Calculated properties

With r2SCAN+rVV10, we obtain for P-3m1 Ge$_{2}$As$_{2}$Te$_{5}$(0001) with an Im-3m Li(100) overlayer a shortest distance across of 2.55 Å and an interface dipole of -1.34 eV.

Calculations on P-43m Cu$_{3}$TaS$_{4}$(100) with an I4mm BaSrTi$_{2}$O$_{6}$(110) [perovskite (100)] overlayer with r2SCAN+rVV10 yield a shortest distance across of 1.82 Å.